First-principles data

1. Mn₂Pd₃ (I4/mmm, No. 139), Pt on the Pd site (next to 5 Mn and 9 Pd), 6.67% Pt substitution: HSE (remark: not the ground state; doubtful: the cells may differ in a second way, such as a distortion that only some of them made, so their differences needn't come from the stated change) average DOS within approximately ±0.4 eV of the Fermi level 0.252 states/eV per atom, electron spin polarization in an energy window around EF -15.11 %
2. HfNb₇Al₂C₆ (P3m1, No. 156), B on the C site (site 6 of 6), 16.7% B substitution: LDA+SOC average DOS within approximately ±0.4 eV of the Fermi level 0.265 states/eV per atom
3. TiAg4 (C2/m): HSE average DOS within approximately ±0.4 eV of the Fermi level 0.513 states/eV per atom
4. Hf₄Bi₂SbP (P3̄m1, No. 164): AM05 average DOS within approximately ±0.4 eV of the Fermi level 0.303 states/eV per atom
5. ThCr2Si2-type BaRu₂As₂ (I4/mmm, No. 139), neutral Ru-site vacancy, calculated in a cell of 25 atoms: optB88-vdW average DOS within approximately ±0.4 eV of the Fermi level 0.485 states/eV per atom
6. La₂Rh₄Ga₃Al (P4̄m2, No. 115), neutral Rh antisite on the Ga site (5-fold site), calculated in a cell of 30 atoms: r²SCAN average DOS within approximately ±0.4 eV of the Fermi level 0.523 states/eV per atom
7. Sc2ZrAlC (P4/mmm), neutral Sc vacancy, 30-atom cell: r²SCAN average DOS within approximately ±0.4 eV of the Fermi level 0.358 states/eV per atom
8. HfPt₂Pb (P4/mmm, No. 123): HSE average DOS within approximately ±0.4 eV of the Fermi level 0.483 states/eV per atom
9. Mg₂Sc₃Ag₃ (P1̄, No. 2), neutral Ag antisite on the Sc site (next to 6 Ag, 4 Mg and 4 Sc), calculated in a cell of 32 atoms: rMS-RPBEl average DOS within approximately ±0.4 eV of the Fermi level 0.684 states/eV per atom
10. La₄Rh₃ (I4̄3d, No. 220): HSE (remark: doubtful: the average over energy may be far from the value at the Fermi level itself, and can even change the other way) average DOS within approximately ±0.4 eV of the Fermi level 0.451 states/eV per atom
11. Ta9Pd25Si2 (Cm), close pair: MS-B86bl average DOS within approximately ±0.4 eV of the Fermi level 0.466 states/eV per atom
12. cubic SrFeO₃, La on the Sr site, substituted fraction x = 1/7: GGA-PBEsol average DOS within approximately ±0.4 eV of the Fermi level 0.270 states/eV per atom, electron spin polarization in an energy window around EF -39.71 %, net μ_spin per cell 23.35 μB, maximum spin magnetic moment on a single atom 2.666 μB
13. NbVMo₈Si₆ (C2, No. 5), neutral Si-site vacancy (next to 8 Mo, 1 Nb and 1 V), calculated in a cell of 32 atoms: r²SCAN average DOS within approximately ±0.4 eV of the Fermi level 0.623 states/eV per atom
14. ZrTiIr₂Co₂Zn₂ (P4̄m2, No. 115), Ta on the Ti site, substituted fraction x = 1/4: MS1 (remark: doubtful: the average over energy may be far from the value at the Fermi level itself, and can even change the other way) average DOS within approximately ±0.4 eV of the Fermi level 0.444 states/eV per atom
15. Sc₃Pd₂In₃ (P6̄2m, No. 189), neutral Pd-site vacancy, calculated in a cell of 24 atoms: AM05 average DOS within approximately ±0.4 eV of the Fermi level 0.664 states/eV per atom
16. 6H-BaRuO3 (P63/mmc), P substituting for O (site 2 of 2), 1 in 18: HSE average DOS within approximately ±0.4 eV of the Fermi level 0.335 states/eV per atom
17. PdP₃ (Im3̄, No. 204), As on the P site, substituted fraction x = 1/24: HSE average DOS within approximately ±0.4 eV of the Fermi level 0.338 states/eV per atom
18. BaMoO₃ (P6₃/mmc, No. 194), neutral O-site vacancy (site 1 of 2), calculated in a cell of 40 atoms: GGA-PBEsol average DOS within approximately ±0.4 eV of the Fermi level 0.430 states/eV per atom
19. HfFe4Pd (F-43m): v2-sregTM average DOS within approximately ±0.4 eV of the Fermi level 0.885 states/eV per atom, electron spin polarization in an energy window around EF -32.52 %, maximum spin magnetic moment on a single atom 2.252 μB
20. SrRhAl₄Si₂ (P4/mmm, No. 123), Hg on the Al site, substituted fraction x = 1/16: r²SCAN average DOS within approximately ±0.4 eV of the Fermi level 0.221 states/eV per atom
21. NbW₃Al₂N₆ (R3, No. 146), C on the N site (site 3 of 4), 5.56% C substitution: HSE (remark: doubtful: the cells may differ in a second way, such as a distortion that only some of them made, so their differences needn't come from the stated change) average DOS within approximately ±0.4 eV of the Fermi level 0.112 states/eV per atom
22. Fe2CoPt3Ni2 (Pmmm), Ru substituting for Fe, 1 in 8: r²SCAN average DOS within approximately ±0.4 eV of the Fermi level 0.497 states/eV per atom, electron spin polarization in an energy window around EF -39.78 %, net μ_spin per cell 43.76 μB, maximum spin magnetic moment on a single atom 3.392 μB
23. Rh₄Zn₃Sb (I4/mmm, No. 139), Cd on the Sb site, substituted fraction x = 1/4: r²SCAN average DOS within approximately ±0.4 eV of the Fermi level 0.303 states/eV per atom
24. Fe₂Si (P3̄m1, No. 164), Be on the Si site, substituted fraction x = 1/12: r²SCAN (remark: doubtful) average DOS within approximately ±0.4 eV of the Fermi level 0.562 states/eV per atom, electron spin polarization in an energy window around EF 3.07 %, net μ_spin per cell 28.38 μB, maximum spin magnetic moment on a single atom 2.743 μB
25. BaMg2Ge2 (I4/mmm), Pb substituting for Mg, 1 in 10: GGA-PBEsol average DOS within approximately ±0.4 eV of the Fermi level 0.407 states/eV per atom
26. ordered In₀.₄Ga₀.₆Sb (F222, No. 22), S on the Sb site (next to 4 Ga and 2 Sb), substituted fraction x = 1/15: r2SCAN+SOC average DOS within approximately ±0.4 eV of the Fermi level 0.381 states/eV per atom
27. La2Lu4IrTe2 (Amm2): r²SCAN average DOS within approximately ±0.4 eV of the Fermi level 0.790 states/eV per atom, highest Γ-point phonon frequency of the simulation cell 146.2 cm-1
28. Si₂CGe (Pmc2₁, No. 26), neutral Si-site vacancy (site 2 of 4), calculated in a cell of 32 atoms: r2SCAN+SOC average DOS within approximately ±0.4 eV of the Fermi level 0.147 states/eV per atom
29. Ti₄Nb₄Si₅Ge₃ (Pm, No. 6), neutral Nb-site vacancy (next to 2 Ge, 2 Nb, 6 Si and 2 Ti), calculated in a cell of 32 atoms: HSEsol average DOS within approximately ±0.4 eV of the Fermi level 0.431 states/eV per atom
30. Pd₄Cu₃As (I4/mmm, No. 139), neutral Pd antisite on the Cu site (next to 1 As, 5 Cu and 8 Pd), calculated in a cell of 32 atoms: DFT-LDA average DOS within approximately ±0.4 eV of the Fermi level 0.415 states/eV per atom
31. Si₄C (C2/m, No. 12), neutral C-site vacancy, calculated in a cell of 30 atoms: GFN1-xTB (tight binding) average DOS within approximately ±0.4 eV of the Fermi level 0.177 states/eV per atom
32. Pt₇Ni (Fm3̄m, No. 225), neutral O interstitial, calculated in a cell of 32 atoms: HSE (remark: doubtful: the cells may be in different spin or electronic states, so their differences needn't come from the stated change) average DOS within approximately ±0.4 eV of the Fermi level 0.674 states/eV per atom, electron spin polarization in an energy window around EF -13.59 %, net μ_spin per cell 12.23 μB, maximum spin magnetic moment on a single atom 1.520 μB